Calculated properties

Task: estimate the PET-OMat-S (machine-learned potential) result for vanadium antimonide (V3Sb) (#223) (at the lattice parameters of V3Ge) (remark: without LO-TO splitting).
Answer: highest zone-center phonon 331 cm⁻¹

Q: What does GGA-PBEsol give for ordered Ga0.75Al0.25As0.25Sb0.75 (#25) (remark: without LO-TO splitting)?
A: The highest zone-center phonon is 330 cm⁻¹.

Task: estimate the r²SCAN result for GaAlAsSb (P3m1) (at 4 GPa) (remark: without LO-TO splitting).
Answer: highest zone-center phonon 352 cm⁻¹

Q: What does r²SCAN give for Hf2C (P-31m) (on the lattice of Ta2C) (remark: without LO-TO splitting)?
A: The highest zone-center phonon is 691 cm⁻¹.

Task: estimate the rVV10 result for GaIn2Se2Te (#156) (+1.6% strain along [11-20], no Poisson relaxation) (remark: without LO-TO splitting).
Answer: highest zone-center phonon 235 cm⁻¹

Task: estimate the r²SCAN result for Al2B3Ga2P7 (#44) (remark: without LO-TO splitting).
Answer: highest zone-center phonon 680 cm⁻¹

Task: estimate the SevenNet-0+D3(BJ) (machine-learned potential) result for cesium ytterbium chloride (Cs2YbCl4) (#139) (-0.75% (001) biaxial strain) (remark: without LO-TO splitting).
Answer: highest zone-center phonon 248 cm⁻¹

Task: estimate the HSE06 result for Rb3Al2GaBi3H3 (R3) (+3% uniaxial strain along [1-100], other dimensions held) (remark: without LO-TO splitting).
Answer: highest zone-center phonon 1596 cm⁻¹